First-principles data

| crystal | symmetry | case | method | remark | result | lab value |
|---|---|---|---|---|---|---|
| AlPO₄ (aluminum phosphate) | I-4, tetragonal | - | GLLB-SC | - | hole mass (harmonic mean over directions) 4.488 m_e | - |
| Cd6 S1 Te5 | P-4m2, tetragonal | - | DFT (LDA) | - | hole mass (harmonic mean over directions) 0.113 m_e | - |
| AgBiI₄ (silver bismuth tetraiodide) | Imma, orthorhombic | - | DFT-r2SCAN | doubtful | hole mass (harmonic mean over directions) 1.208 m_e | - |
| Ag1 Cl3 Li2 | Immm, orthorhombic | +0.8% isotropic strain within the (100) plane | DFT-PBEsol | - | hole mass (harmonic mean over directions) 1.326 m_e; energy relative to the unstrained cell 0.406 meV/atom; mean in-plane stress, positive in tension 0.544 GPa | - |
| Cl6 Cs1 K1 Pb2 | P4/mmm, tetragonal | - | DFT-PBE | - | hole mass (harmonic mean over directions) 0.189 m_e | - |
| vacancy-ordered double perovskite rubidium hexachloropalladate | - | - | DFT-PBE | doubtful | hole mass (harmonic mean over directions) 1.880 m_e | - |
| MgSiO3 | C2/m | - | RPBE | - | hole mass (harmonic mean over directions) 2.622 m_e | - |
| Ga1 N2 Y1 | P3m1, trigonal | - | DFT (LDA) | - | hole mass (harmonic mean over directions) 3.465 m_e | - |
| K1 Sb1 Se2 | P2/c, monoclinic | +3% strain applied along the [001] axis | DFT-PBE | - | hole mass (harmonic mean over directions) 1.476 m_e; energy relative to the unstrained cell 2.705 meV/atom; uniaxial stress, positive in tension 0.868 GPa | - |
| Ga2 In2 S1 Se3 | P3m1, trigonal | +1% isotropic strain within the (0001) plane | DFT-PBEsol | - | hole mass (harmonic mean over directions) 0.316 m_e | - |
| Ge1 O8 Si1 Sn2 | C2, monoclinic | +0.75% isotropic strain within the (100) plane | DFT-PBEsol | doubtful | hole mass (harmonic mean over directions) 4.517 m_e | - |
| Mg2 Se1 Te1 | Pmn2₁, orthorhombic | - | PBEsol+D3 | doubtful | hole mass (harmonic mean over directions) 0.519 m_e | - |
| Hf1 O8 Zr3 | Pmmm, orthorhombic | - | PW91 | - | hole mass (harmonic mean over directions) 2.012 m_e | - |
| 6H-silicon carbide | P6₃mc, hexagonal | - | DFT-r2SCAN | - | hole mass (harmonic mean over directions) 0.601 m_e | hole mass 1 m_e (6H, p-type, Hall measurements) |
| Ag1 Cu1 O1 | Cmcm, orthorhombic | +1.5% isotropic strain within the (100) plane | DFT-PBEsol | - | hole mass (harmonic mean over directions) 0.877 m_e; energy relative to the unstrained cell 1.345 meV/atom; mean in-plane stress, positive in tension 1.217 GPa | - |
| Hf1 O6 Pb2 Sn1 | P4/mmm, tetragonal | - | DFT-PBE | - | hole mass (harmonic mean over directions) 1.733 m_e | - |
| Li2 Nb1 O6 Ta1 | R3, rhombohedral | -3% uniaxial deformation along [0001], cell otherwise fixed | optB88-vdW | doubtful | hole mass (harmonic mean over directions) 2.761 m_e | - |
| TiO₂ (titanium dioxide) | Fd-3m, cubic | - | DFT-r2SCAN | doubtful | hole mass (harmonic mean over directions) 1.347 m_e | TiO2 (anatase, I41/amd): hole mass 0.8 m_e (298 K) |
| Ga1 In1 O6 Sc2 | Cm, monoclinic | +0.75% strain applied along the [010] axis | DFT-r2SCAN | doubtful | hole mass (harmonic mean over directions) 1.637 m_e | - |
| Br2 Cl1 Tl3 | P-6m2, hexagonal | - | DFT-PBEsol | - | hole mass (harmonic mean over directions) 0.421 m_e | - |
| Nb2 O9 Sn3 Sr1 | P-3m1, trigonal | - | DFT-PBEsol | - | hole mass (harmonic mean over directions) 0.649 m_e | - |
| S1 Te1 Zn2 | P3m1, trigonal | +1.12% [1-100]/[11-20] shear strain | DFT-PBE | - | hole mass (harmonic mean over directions) 0.237 m_e; energy relative to the unstrained cell 0.244 meV/atom; shear stress 0.288 GPa | - |
| In2Ga5P7 | R3m | - | DFT-PBE | - | hole mass (harmonic mean over directions) 0.213 m_e | - |
| AlGa3P4 | P-43m | on the lattice of AlIn3P4 | DFT-r2SCAN | - | hole mass (harmonic mean over directions) 0.181 m_e | - |
| TaNbV2O10 | Amm2 | +2% biaxial strain in the (001) plane | LDA+U | doubtful | hole mass (harmonic mean over directions) 2.619 m_e | - |
| hexagonal InGaO3 | P63/mmc | -4.5% biaxial strain in the (11-20) plane | DFT-PBE | - | hole mass (harmonic mean over directions) 1.511 m_e; energy relative to the unstrained cell 37.82 meV/atom; mean in-plane stress, positive in tension -10.71 GPa | - |
| Pb2 S1 Se2 Zn1 | I-4m2, tetragonal | - | DFT-PBE | - | hole mass (harmonic mean over directions) 0.592 m_e | - |
| SbSCl (antimony sulfochloride) | Pnma, orthorhombic | - | rev-vdW-DF2 | - | hole mass (harmonic mean over directions) 0.673 m_e | - |
| hexagonal BaTiO3 | P63/mmc | - | DFT-PBE | - | hole mass (harmonic mean over directions) 2.602 m_e | - |
| perovskite barium zirconium sulfide | Pnma, orthorhombic | +1.5% isotropic strain within the (010) plane | DFT-PBE | - | hole mass (harmonic mean over directions) 0.370 m_e | - |
| Ge1 O8 Sc4 | C2/m, monoclinic | at the lattice parameters of Ga₄GeO₈ | DFT-PBEsol | - | hole mass (harmonic mean over directions) 1.905 m_e | - |
| Li1 N1 O1 Si1 | Pca2₁, orthorhombic | -1.2% strain applied along the [010] axis | PBE+D3 | - | hole mass (harmonic mean over directions) 2.197 m_e | - |